Computed values

1. a-InGaZnO4 (low density, 5.53 g/cc), O atom (bonded to 3 In; to 3 In and 1 Zn without the defect; 2.61 Å from the defect) at an O vacancy (charge +2; the missing O was bonded to 2 In and 1 Ga; nearest metals In at 2.5 Å, Ga at 3.0 Å, In at 3.0 Å, Zn at 3.1 Å and In at 3.3 Å): r2SCAN meta-GGA (remark: not checked against measurements; a learned potential made the glass; without the cell's charged background, about 0.2 eV higher per unit of positive charge; with the core hole its sign may differ) initial-state O 1s core-level shift (CLS) from the mean O binding energy in the defect-free film -0.21 eV, initial-state oxygen 1s core-electron binding energy minus that of the same atom without the defect -0.15 eV